r2SCAN+rVV10 predicts that the (110) face of Ru<sub>2</sub>ScTa in Fm-3m, No. 225 has a γ<sub>surf</sub> of 2.86 J m-2.
r2SCAN predicts that trigonal SrSiTeO6 in P312 has a mass density of 4.88 g/cc and an E<sub>coh</sub> of 5.17 eV per atom.
r2SCAN predicts that the (102) face of chalcopyrite AlGaP<sub>2</sub> has a γ<sub>surf</sub> of 0.98 J m-2.
PBEsol gives Cu<sub>i</sub> in Al<sub>3</sub>C<sub>8</sub>V<sub>12</sub> in P6<sub>3</sub>/mcm, No. 193 an E<sub>b</sub> of one added Cu atom of -2.27 eV, a partial atomic volume of a single added Cu atom of 10.2 Å3 and a total magnetic moment of the cell with one extra Cu atom relative to the pristine cell of 0.00 μB.